AM05 predicts that Mg4TeSe3 [Pm-3m] (remark: doubtful: it includes the strain energy of another functional's geometry) has an energy of mixing from MgSe and MgTe in the Fm-3m structure of 42.29 meV/atom.